1. LaPdGa in Pnma, (100) surface, ending in Pd over Ga: DFT (r2SCAN) γ_surf 1.23 J/m2
2. Cu1 F1 H1 O1 (100) in P2₁/c, #14, terminated by H over F: r2SCAN+rVV10 γ_surf 0.49 J/m2
3. Sr4AlTaO8 in Cmmm, (010) surface, ending in Sr2O2 over AlTaO4: DFT (r2SCAN) γ_surf 0.79 J/m2
4. Pd in Fm-3m, (110) surface, ending in Pd over Pd: DFT (r2SCAN) γ_surf 1.80 J/m2 [experimental value: Pd (fcc, Fm-3m): mean surface energy = 2.1 J/m²]
5. Pd3 Zn1 Zr8 (001) in P4/mmm, #123, terminated by a half-occupied layer of Pd over Zr, Zr, Pd, Zr, Zr and Zn: DFT (r2SCAN) γ_surf 1.67 J/m2
6. Pd2 Ta1 (110) in Immm, #71, terminated by Pd2 Ta1 over Pd2 Ta1: DFT (r2SCAN) γ_surf 2.04 J/m2
7. Ba3 O1 (010) in Cmme, #67, terminated by a half-occupied layer of Ba over Ba and O: r2SCAN+rVV10 γ_surf 0.40 J/m2
8. Al1 C4 Li1 N8 Sr2 (110) in C2/c, #15, terminated by N over LiSrC: DFT (r2SCAN) γ_surf 0.45 J/m2